fluorinated α-Al2O3(0001), with 15.3 bridging F per nm², recoil ejection of AlF from the surface, kick along the outward normal to the group AlF as a whole with ligands that it shared with its neighbours, which has 3 Al-O, 2 Al-F and 1 F-Al bonds to the surface and whose Al lies 0.84 Å below the highest atom, 1.37 nm² cell at 0 K, one trajectory after a recoil of 7.416 eV / r2SCAN molecular dynamics (remark: may be off, as the trajectory didn't conserve energy well) / kinetic energy of AlF along the surface normal at t = 9.66 fs: 5.33 eV / kinetic energy of AlF along the surface normal at t = 23.48 fs: 2.95 eV / kinetic energy of AlF along the surface normal at t = 39.44 fs: 1.73 eV / kinetic energy of AlF along the surface normal at t = 59.3 fs: 1.70 eV / kinetic energy of AlF along the surface normal at t = 77.01 fs: 1.26 eV / kinetic energy of AlF along the surface normal at t = 106.74 fs: 0.32 eV